- YScInAl (space group F-43m): MACE-MPA-0 (machine-learned potential) VRH shear modulus G 22.85 GPa, Young's modulus (Voigt–Reuss–Hill average) 61.04 GPa, elastic stiffness coefficient c11 72.58 GPa, elastic stiffness coefficient c12 56.77 GPa, elastic stiffness coefficient c44 44.83 GPa, Poisson's ratio (Voigt–Reuss–Hill average) 0.336
- CoAl3 (space group #136): PET-OMat-S (machine-learned potential) VRH shear modulus G 63.84 GPa, Young's modulus (Voigt–Reuss–Hill average) 160.1 GPa, elastic stiffness coefficient c11 209.9 GPa, elastic stiffness coefficient c12 59.79 GPa, elastic stiffness coefficient c13 79.03 GPa, elastic stiffness coefficient c33 133.9 GPa